Simulation summary

crystal & system & functional & remark & transition level above valence band of InP (+2/+1) [eV] \\
\hline
In vacancy near the Al$_2$O$_3$/InP(001) interface with In termination & 1.2 Å into the InP from interface 1, the upper cation-terminated (001) face of InP against Al2O3, at a site bonded to 2 O + 2 P & DFT-r2SCAN & one site in one model; one charge is only metastable; the defect moves or rebonds away from this site; includes a wider rearrangement of the stack; not converged with the cell's size; a charge may be bound only by the small cell; the same calculation in HSE06 missed its lab check & -0.10 \\